DFT results

| Crystal | Space group | Functional | E_surf [J m⁻²] |
|---|---|---|---|
| HfVO4(40-1) surface | C2/m | r2SCAN | 1.01 |